BiHgO2Cl (P2_1/m, no. 11); r²SCAN+rVV10; CBM effective mass: 1.00 m_0
LiCo2O4 (C2/c); r²SCAN+U; CBM effective mass: 8.70 m_0